{"compound": "amorphous InGaZnO4 (cooled at 3 K/ps)", "system": "In atom (neighbours O at 2.06, 2.18, 2.20, 2.27 and 2.29 Å; nearest metal Zn at 2.92 Å; 2.08 Å from the defect) at an O vacancy (charge +1; the missing O was bonded to 2 In and 1 Ga; nearest metals In at 2.0 Å, Ga at 2.0 Å, In at 2.1 Å, Ga at 3.3 Å and Zn at 3.5 Å)", "method": "HSE06 on r²SCAN geometries", "remark": "not checked against measurements; a learned potential made the glass; it may ionize in a larger cell; this method's Ga and In couplings were 30 to 70% too small in two measured radicals; the isotropic part lacks core polarization; this form is never the stable one in HSE06", "isotropic ¹¹⁵In HFCC [MHz]": 898, "principal value of A(¹¹⁵In) with the smallest magnitude [MHz]": 864, "principal value of A(¹¹⁵In) with the second-largest magnitude [MHz]": 867, "¹¹⁵In hyperfine coupling tensor principal component (largest in magnitude) [MHz]": 963}